MACE-MPA-0 (machine-learned potential) run on Cd3MgS3Te (Pmn2_1, orthorhombic), on the lattice of MgHg3S3Te finished: lowest optical phonon at the zone centre (negative if imaginary) = 36.82 cm⁻¹
HSE12s run on Na3HgF6 (R3), at 12 GPa (remark: doubtful: the average over energy may be far from the value at the Fermi level itself, and can even change the other way) finished: density of states within about 0.2 eV of the Fermi level = 0.898 states/eV per atom
SevenNet-l3i5 (machine-learned potential) run on FeRhSrB2 (I-4m2, tetragonal) finished: volume = 15.6 Å³/atom
optB88-vdW run on CaZrIr2 (P4/mmm) (remark: doubtful) finished: density of states within about 0.2 eV of the Fermi level = 0.414 states/eV per atom, mean Fermi velocity = 4.781 10⁵ m/s
PET-OMat-S (machine-learned potential) run on Na2K4PAs (P-6m2, hexagonal) finished: shear modulus (Hill average) = 9.90 GPa, Young's modulus (Hill average) = 24.46 GPa, elastic constant C11 = 32.31 GPa, elastic constant C12 = 11.24 GPa, elastic constant C13 = 7.69 GPa, elastic constant C33 = 23.31 GPa
r2SCAN+D3(BJ) run on Al2S2ClBr (Cm, monoclinic), -1.2% biaxial strain in the (010) plane finished: volume = 24.5 Å³/atom
PBEsol run on Rb2KTlCl4 (P2/m) (remark: without LO-TO splitting) finished: highest zone-center phonon frequency = 151 cm-1
PBE0 run on Ba2CrSbO6 (Fm-3m), +0.75% biaxial strain in the (111) plane finished: volume = 13.1 Å³/atom
HSE06 run on Zn2MgSe3 (I-4m2, tetragonal), -3% biaxial strain in the (001) plane, other dimensions held finished: calculated smallest direct gap = 2.994 eV
PBEsol run on MnKF2Cl2 (P4/mmm, tetragonal) (remark: without LO-TO splitting) finished: highest zone-center phonon frequency = 460 cm-1
r2SCAN run on Rb2ZrClI3Br2 (Cm), +3% uniaxial strain along [001] finished: volume = 39.7 Å³/atom
HSE06 run on Ta2Ti2N3 (I4/mmm, tetragonal) finished: lowest optical phonon at the zone centre (negative if imaginary) = 118.1 cm⁻¹
HSE06 run on Ge4Si3C (Pm, monoclinic), -3.6% biaxial strain in the (100) plane finished: volume = 17.6 Å³/atom
LDA run on SrSn2Ge2 (P-3m1) finished: volume = 26.5 Å³/atom
PBEsol on HSE06 bands with spin–orbit coupling run on CdMg3O4 (Cmmm, orthorhombic) finished: electron mobility at 300 K (mean over directions) = 225.0 cm²/(V s)
AK13 run on Na2Li2CaP2 (R-3m) finished: mean electron effective mass = 0.66 m_e
HLE16 run on Na3KO2 (P-4m2, tetragonal) (remark: doubtful) finished: hole mass (harmonic mean over directions) = 6.212 m_e
LDA (VWN) run on ZnPtLa2 (Amm2, orthorhombic) finished: density of states within about 0.2 eV of the Fermi level = 0.973 states/eV per atom, mean Fermi velocity = 2.625 10⁵ m/s
r2SCAN+D4 run on TeAsBr (P3m1, trigonal) finished: mean electron effective mass = 0.25 m_e
LDA run on AlRhRu (Cmcm, orthorhombic) finished: calculated band gap = 0.00 eV
GAM run on Al4InP4Sb (R3m, rhombohedral) finished: calculated smallest direct gap = 0.767 eV
PBEsol run on WNb2Si2 (P4/mbm) (remark: without LO-TO splitting) finished: highest zone-center phonon frequency = 476 cm-1
r2SCAN run on BaSO3 (P21/m) (remark: without LO-TO splitting) finished: highest zone-center phonon frequency = 963 cm-1
PBEsol run on Ge3Pb6C (R3m, rhombohedral) (remark: without LO-TO splitting) finished: highest zone-center phonon frequency = 452 cm-1
AM05 run on SnIrCa (P4/nmm, tetragonal), at 4.5 GPa finished: density of states within about 0.2 eV of the Fermi level = 0.465 states/eV per atom
HSE06 run on Pd3LiCa8 (P422, tetragonal) finished: calculated band gap = 0.00 eV
HISS run on AlLa3O (Pm-3m, cubic), +1.12% shear strain between [110] and [001] finished: calculated band gap = 0.00 eV
HSE06 run on AgCsPo (P4/nmm, tetragonal) finished: volume = 38.8 Å³/atom
HSE06 run on IrLa6O12 (R-3, rhombohedral), +2.4% uniaxial strain along [0001], other dimensions held finished: largest spin moment on one atom = 1.500 μB, energy relative to the unstrained cell = 5.338 meV/atom, uniaxial stress, positive in tension = 4.242 GPa
optPBE-vdW run on Ir2NbZr2 (Immm, orthorhombic), on the lattice of Zr2NbCo2 finished: density of states within about 0.2 eV of the Fermi level = 0.773 states/eV per atom
EAM (force field) run on AuPt2 (I4/mmm, tetragonal) (remark: without LO-TO splitting) finished: highest zone-center phonon frequency = 122 cm-1
r2SCAN run on Ba2STe (R-3m) finished: volume = 38.2 Å³/atom